We ran r²SCAN on the Si adatom on the C40-type NbSi2(10-11) surface terminated by Si atoms (top atoms shifted to the lowest form found in the cut's own cell) (remark: this method missed its lab check on pure metals' adatoms; a lower path may exist; this form of the face wouldn't be stable in equilibrium) and found that its barrier height for migration crosswise to [010] is 0.79 eV.